Calculated properties

compound; functional; first-electron thermal trap depth below the CBM [eV]; E_opt of the first trapped electron [eV]; U parameter of the defect centre [eV]; E_binding [eV]
three-coordinated O vacancy next to Nb and Mg dopants in HfO2 (Δμ(O) = −1 eV); VASP (PBEsol, Makov-Payne); 1.43; 2.30; 0.453; 1.64